DFT results

Within HSE06, MgZnSi2O6 [R3] is found to have a bulk modulus calculated with the HSE06 hybrid functional of 256 GPa, a HSE06 shear modulus G of 156 GPa and a HSE06 Young's modulus of 389 GPa. Within HSE06, TaAl3N4 [P63/mmc] is found to have a bulk modulus calculated with the HSE06 hybrid functional of 305 GPa, a HSE06 shear modulus G of 249 GPa and a HSE06 Young's modulus of 588 GPa. NiTaK2As2 [P-4m2] was studied in HSE06+D3 (remark: relaxed again to a c axis 6% shorter than its try's), where its bulk modulus calculated with the HSE06 hybrid functional equals 21 GPa, its HSE06 shear modulus G equals 12 GPa and its HSE06 Young's modulus equals 30 GPa.